Simulation summary

Compound & Symmetry & Case & Method & Remark & Result \\
\hline
amorphous In2O3 & - & O atom (neighbours In at 2.05 Å (which has 4 O), In at 2.12 Å (6 O), In at 2.20 Å (5 O); 2.12 Å from the defect) at an O vacancy (charge +2; the missing O was bonded to 4 In; nearest metals In at 2.2 Å, In at 2.5 Å, In at 2.9 Å, In at 3.0 Å and In at 3.6 Å) & r2SCAN meta-GGA & such values missed their lab check; a learned potential made the glass & ¹⁷O NMR quadrupolar coupling parameter C_Q -2.44 MHz; asymmetry parameter of the nuclear quadrupole interaction 0.50 \\
TiN & Fm-3m & (311) facet, 15.3 Å slab, relaxed in the 1×1 cell, cut between atomic planes 0.64 Å apart, with N outermost on one side and Ti on the other, on the side cut with Ti outermost, for the Ti atom 1.15 Å below the outermost atom & r2SCAN meta-GGA & r2SCAN probably overstates the clean faces' magnetism & outward displacement from the ideal bulk position -0.05 Å; displacement parallel to the surface from the ideal bulk site 0.11 Å; Bader charge 1.62 e; nearest Ti–N separation 2.028 Å; local magnetic moment 0.05 μ_B \\
the aqueous conversion of [Cu(NO3)2(H2O)4] (octahedral, doublet, ligand bound by 2 O) to [Cu(NO3)2(H2O)3] (square pyramidal, doublet, ligand bound by 2 O) & - & balanced by liquid water; ligand, in any protonation state: nitrate & r2SCAN-D4/SMD//B3LYP-D4 with no outer waters & not checked against measurements & change in standard Gibbs free energy at 25 °C -7.6 kJ/mol \\
a vacancy of O at the 180° domain wall on (010) in polar orthorhombic (Pca21) Hf0.5Zr0.5O2 & - & with the tetragonal pattern reversed and the polar layers in register, which is locally Pbca, cations ordered in planes that alternate along c, at +1% biaxial strain across the polar axis, charge +2, defect at (0.25, 0.75, 0.25) of the non-polar parent's cell, 3-fold O site, one defect per 53 Å² of wall, wall moving with oxygen crossing the cation plane & PBEsol on r2SCAN+rVV10 geometries & not checked against measurements; uncorrected for its images' field, which can attract the wall & E_b (wall step through the defect, easier direction) 0.895 eV; activation energy of the single wall step that crosses the defect, taken in the harder direction 1.009 eV; overall DW propagation barrier across the defect site (easier direction) 1.044 eV; overall energy barrier for the domain wall to pass the defect, harder direction 1.044 eV \\
Ir(EtCp)(cod) adsorbed on Ir(111) & - & cod: 1,5-cyclooctadiene & detailed balance with unit sticking on r2SCAN+rVV10//rev-vdW-DF2 & the same calculation in rev-vdW-DF2 missed its lab check on binding energies & desorption rate constant at 200 °C, log10(k/s⁻¹) 1.1; desorption rate constant at 300 °C, log10(k/s⁻¹) 4.0; desorption rate constant at 400 °C, log10(k/s⁻¹) 6.0 \\
amorphous indium zinc oxide with an atomic In:Zn ratio of 1:3 & - & Zn atom (bonded to 4 O; 2.46 Å from the defect) at an O vacancy (charge 0; the missing O was bonded to 1 In and 3 Zn; nearest metals Zn at 1.4 Å, Zn at 1.8 Å, In at 2.0 Å, Zn at 2.5 Å and Zn at 3.1 Å) & r2SCAN meta-GGA & not checked against measurements; a learned potential made the glass; the structure isn't a minimum in HSE06; with the core hole its sign may differ & initial-state zinc 1s core-electron binding energy minus its mean value in the film without defects -0.15 eV; initial-state chemical shift of the Zn 1s XPS binding energy from the same atom's defect-free value 0.17 eV \\
single Ru adatom on the Co_0.75Ti_0.25 top layer of Co(0001) & - & - & r2SCAN+rVV10 & this method missed its lab check on metal adatoms; the added element's arrangement is assumed & E_ad, free-atom reference (negative for exothermic adsorption) -5.625 eV \\
wurtzite AlN with Sc on 29.2% of the cation sites & - & stress-free, one quasi-random Al34Sc14N48 cell & r2SCAN+rVV10 & - & average Bader charge of Al 2.49 e; average Bader charge of Sc 1.88 e; average Bader charge of N -2.32 e \\
amorphous Al2O3 with 7.2 OH per nm² & - & reaction O-[C4H12NSi]* + WCl5 → O-WCl4* + [C4H12NSi]Cl at a full inhibitor layer of bis(dimethylamino)dimethylsilane (bound by SiMe2(NMe2)2 + H* → SiC4H12N* + C2H7N; 1.8 per nm²), less one molecule per cell,, 1.11 nm² cell & optB88-vdW//r2SCAN+rVV10 & not checked against measurements; one patch of a glass that a learned potential made; other bonds change too; the slab has a lower form & ΔE_rxn (separated reactants → adsorbed products) -1.31 eV; overall reaction energy, separated reactants to separated products -0.71 eV \\
the reaction AlCl2* + NiCl2* → AlCl3* + NiCl* on Al/Ni-terminated NiAl(110) & - & - & harmonic transition-state theory on RPBE//rev-vdW-DF2 & the saddle is only one stage's, and another may be higher; DFT didn't follow the whole path & base-10 logarithm of the per-site forward rate constant in s⁻¹ at 200 °C and unit coverages 7.4; base-10 logarithm of the per-site forward rate constant in s⁻¹ at 300 °C and unit coverages 8.2; base-10 logarithm of the per-site forward rate constant in s⁻¹ at 400 °C and unit coverages 8.8; log10(k_rev/s⁻¹) at 300 °C, per site at unit coverages 7.8 \\
the fourth transition state in the aqueous cleavage of the Si-O bond of SiF3-OB(OH)3⁻ (a cluster model of borosilicate glass) by F⁻ & - & 3 further explicit waters, etchant at 1 mol/L, associative path; at this point: Si-O breaks & B3LYP-D4/C-PCM & continuum solvation is poor at so high a charge & Si–O(leaving group) distance 2.796 Å; imaginary frequency (absolute value) 65 cm⁻¹ \\
Al–F scission in adsorbed Al(CH3CH(CH2)CH3)3F yielding surface-bound Al(CH3CH(CH2)CH3)3 and F fragments on Al/Ir-terminated IrAl(110) & - & - & harmonic transition-state theory on optB88-vdW//rev-vdW-DF2 & the same calculation in rev-vdW-DF2 missed its lab check on barriers; the barrier may be far too high, as the path may not begin at the reactant's lowest pose & log10(k_rev/s⁻¹) at 300 °C, per site at unit coverages 8.0 \\